[HSE06] trigonal CsTlCrCl6 (space group P312, trigonal): calculated Eg^dir = 2.74 eV, calculated Eg (with SOC) = 0.99 eV